Simulation summary

At the r2SCAN level, NbPt6Sn (space group P4/mmm) shows an unscreened Drude ħω_p of 2.97 eV, a smallest principal Drude plasma energy ħω_p of 2.86 eV, a ħω of the lowest plasmon of 13.33 eV, a fraction of incident sunlight absorbed by an opaque specimen of 42 %, a daylight transmission at 10 nm thickness of 13 % and a bandwidth of hyperbolic dispersion of 0.00 eV.
At the r2SCAN level, monoclinic LaAs₂P₃ (space group P2₁/m) shows a ratio of absorption cross-section to particle volume for a small sphere suspended in water at wavelengths of 400 to 700 nm of 6.8 μm²/μm³ and a ratio of absorption cross-section to particle volume for a small sphere suspended in water at wavelengths of 700 to 1350 nm of 1.2 μm²/μm³.